Computed values

Task: estimate the transition-state theory on optB88-vdW//r²SCAN+rVV10 (no better than guessing on published processes) result for the initial uptake of SiH2I2 with no inhibitor on pristine TiN(100) compared to amorphous Si3N4 bearing NH2 (4.3 nm⁻²) and NH (4.3 nm⁻²) (precursor pressure at the surface 10 Pa) (remark: r2SCAN+rVV10 missed its lab check on sticking probabilities; first steps on ideal surfaces, not a film's selectivity; one patch of a glass that a learned potential made; the slab has a lower form; this approach missed its lab check on selectivity; uptake on TiN(100) may be too high).
Answer: base-10 logarithm of the TiN(100)-to-Si3N4 uptake rate ratio at 250 °C 1.0 and base-10 logarithm of the TiN(100)-to-Si3N4 uptake rate ratio at 400 °C 2.1